Calculated properties

Compound; Symmetry; System; Theory; Computed energy gap [eV]; experiment
Au2Ge2BiSb; No. 6; -; HSE06; 0.0; -
ordered Mg0.4Cd0.4Hg0.2Se; No. 44; -; r2SCAN+rVV10; 1.4; -
Pb2TiNbO6; No. 123; +2% (001) biaxial strain; HSE06; 0.0; -
rutile SnO2; P42/mnm; +4.5% shear strain between [001] and [110]; AM05; 0.9; SnO2 (P42/mnm): band gap = 3.7 eV (n-type)
BeOsSn; No. 107; -; B3LYP; 0.8; -
Pt2CoNiCu2Al4; No. 8; -; HISS+SOC; 0.0; -
MgHfIrTl; F-43m; on the lattice of MgHfIrAl; PBEsol+D3(BJ)-ATM; 0.9; -
Cu2ZrAs2; No. 164; -; r2SCAN+D3(BJ)+SOC; 0.0; -